Computed values

According to PBEsol+DMFT, Ti₂NiGa in P4/mmm has a largest lasting moment of a d shell in the paramagnet of 0.229 μB, a largest instantaneous moment of a d shell of 1.660 μB and a mass enhancement of the quasiparticles of 1.328.
According to PBEsol+DMFT, paramontroseite vanadium(IV) oxide in Pnma (+2.4% (010) biaxial strain) has a largest lasting moment of a d shell in the paramagnet of 0.721 μB, a largest instantaneous moment of a d shell of 1.589 μB and a mass enhancement of the quasiparticles of 2.157.
At the PBEsol+DMFT level, CaCo₂O₆ in P3̄1m (cell parameters taken from CaIr₂O₆) shows a largest lasting moment of a d shell in the paramagnet of 1.709 μB, a largest instantaneous moment of a d shell of 2.203 μB and a mass enhancement of the quasiparticles of 3.675.
At the PBEsol+DMFT level, L10 CoPt (ε_[110] = +2.4%, uniaxial) shows a largest lasting moment of a d shell in the paramagnet of 1.429 μB, a largest instantaneous moment of a d shell of 1.857 μB and a mass enhancement of the quasiparticles of 3.338.
At the PBEsol+DMFT level, L12 CrPt₃ in Pm3̄m (-0.75% (001) biaxial strain) shows a largest lasting moment of a d shell in the paramagnet of 3.478 μB and a largest instantaneous moment of a d shell of 3.732 μB.
According to PBEsol+DMFT, LuNi₄Sn in F4̄3m has a largest lasting moment of a d shell in the paramagnet of 0.102 μB, a largest instantaneous moment of a d shell of 1.012 μB and a mass enhancement of the quasiparticles of 1.456.
At the PBEsol+DMFT level, Nb2Pd in Fmmm shows a largest lasting moment of a d shell in the paramagnet of 0.069 μB, a largest instantaneous moment of a d shell of 1.744 μB and a mass enhancement of the quasiparticles of 1.107.
At the PBEsol+DMFT level, Mg₆NiPtPd₄ in I4/mmm (ε_[001] = +0.8%, uniaxial) shows a largest lasting moment of a d shell in the paramagnet of 0.064 μB, a largest instantaneous moment of a d shell of 0.876 μB and a mass enhancement of the quasiparticles of 1.079.